1. bare Cu(100) surface, surface Cu atom (bonded to 8 Cu, and to O of the adsorbate; 0.1 Å above the adsorbate-free surface's top heavy atom; one of 4 alike) beside reacted O3 (split into O (on Cu) and O2 (on Cu)), coverage 0.99 per nm²: r2SCAN ΔSCF on r2SCAN+rVV10 geometries (remark: other products may be lower) Cu 2p3/2 binding energy (referenced to the Fermi level, calibrated to one measured line) 932.29 eV, Cu 2p3/2 core-level shift with respect to the substrate line -0.52 eV, initial-state part of BE(Cu 2p3/2) − BE(substrate Cu 2p3/2) -0.44 eV, final-state term of ΔEB(Cu 2p3/2) relative to the substrate peak -0.08 eV